Simulation summary

## tetragonal Hf3VPd12 (space group No. 123)
DFT (r2SCAN) results
enthalpy of formation: -0.73 eV/atom